Q: What does r²SCAN give for BaPd₄Ag [No. 65]?
A: The volume is 19.9 Å³ per atom.